Simulation summary

- Sr$_2$InAlO$_5$ (strontium indium aluminum oxide) (P2$_1$/c): DFT (r2SCAN) ρ$_{calc}$ 5.23 g/cm³, ΔE vs. competing phases 10 meV/atom, cohesive energy 5.47 eV atom⁻¹
- CmSI (P2$_1$/c): r²SCAN+rVV10 ρ$_{calc}$ 7.66 g/cm³, ΔE vs. competing phases 12 meV/atom, cohesive energy 4.84 eV atom⁻¹
- NiGa intermetallic (P2$_1$3), (201) surface plane, treated as non-magnetic: DFT (PBEsol) work function Φ 4.74 eV
- AgBI$_4$ (I$\bar{4}$): r²SCANh calculated minimum direct band gap 4.05 eV, ρ$_{calc}$ 4.64 g/cm³, ΔE vs. competing phases 7 meV/atom
- Pd$_3$Al$_2$S$_6$ (palladium aluminum sulfide) (Im$\bar{3}$m): hybrid DFT (HSE06) calculated minimum direct band gap 0.96 eV
- NiNb$_2$N$_4$ (nickel niobium nitride) (Fd$\bar{3}$m): DFT (r2SCAN) E$_{form}$ -0.62 eV atom⁻¹
- Bi$_2$NiO$_5$ (bismuth nickel oxide) (I4/mmm): r²SCAN+U+rVV10 largest local moment 1.58 μ_B, saturation magnetic polarisation J$_s$ 0.00 T, magnitude of the spin polarisation P at the Fermi energy 0.00 %, energy of the lowest non-ferromagnetic order relative to the ferromagnetic state -37 meV per magnetic atom
- NbPd$_3$Te$_3$ (niobium palladium telluride) (Pnma): r²SCAN+rVV10 average volume per atom 21.5 Å^3/atom